Calculated properties

Mn + Ge system (two neutral atoms in free space), energies in the center-of-mass system, collision at zero impact parameter, lowest state found; scalar-relativistic CCSD(T) (remark: not checked against measurements); distance of closest approach (at 1 eV) 1.861 Å; distance of closest approach (at 3 eV) 1.730 Å; distance of closest approach (at 10 eV) 1.512 Å; distance of closest approach (at 30 eV) 1.270 Å; distance of closest approach (at 300 eV) 0.770 Å; distance of closest approach (at 3000 eV) 0.3812 Å
Sr + Os system (two neutral atoms in free space), energies in the center-of-mass system, collision at zero impact parameter, lowest state found; scalar-relativistic LDA (remark: not checked against measurements); distance of closest approach (at 300 eV) 0.939 Å; distance of closest approach (at 1000 eV) 0.701 Å; distance of closest approach (at 3000 eV) 0.516 Å
Cr + Br system (two neutral atoms in free space), energies in the center-of-mass system, collision at zero impact parameter, lowest state found; scalar-relativistic MP2 (remark: not checked against measurements); distance of closest approach (at 1 eV) 1.746 Å; distance of closest approach (at 3 eV) 1.673 Å; distance of closest approach (at 10 eV) 1.516 Å; distance of closest approach (at 30 eV) 1.299 Å; distance of closest approach (at 300 eV) 0.795 Å; distance of closest approach (at 1000 eV) 0.555 Å
Cu + Re system (two neutral atoms in free space), energies in the center-of-mass system, collision at zero impact parameter, lowest state found; scalar-relativistic Hartree-Fock (remark: not checked against measurements; lacks spin-orbit coupling, which matters here); distance of closest approach (at 1 eV) 2.200 Å; distance of closest approach (at 3 eV) 1.958 Å; distance of closest approach (at 10 eV) 1.652 Å; distance of closest approach (at 30 eV) 1.377 Å; distance of closest approach (at 100 eV) 1.090 Å